Compound & Space group & Method & Free-carrier plasma frequency [eV] & √⟨v_F²⟩ [×10⁵ m/s] & ρ$_{0}$ × λ [×10⁻¹⁶ Ω m²] & Lowest Drude plasma frequency [eV] & Plasma frequency along the direction where it is highest [eV] & ρλ product along the best axis [×10⁻¹⁶ Ω m²] \\
\hline
La$_{8}$Ge$_{3}$PTe$_{4}$ & R$\bar{3}$m & r2SCAN+rVV10 & 2.33 & 5.62 & 51.3 & 2.23 & 2.37 & 49.8 \\
SrCaBi$_{3}$ & Pnna & r2SCAN+rVV10 & 2.74 & 6.16 & 42.6 & 1.75 & 3.26 & 31.0 \\
Sc$_{4}$Cu$_{2}$In$_{5}$ & P2/m & r2SCAN & 3.89 & 4.92 & 16.9 & 2.71 & 5.15 & 10.0 \\
CaMg$_{6}$Si$_{2}$ & P4/mmm & r2SCAN & 4.80 & 7.36 & 16.7 & 4.73 & 4.95 & 14.5 \\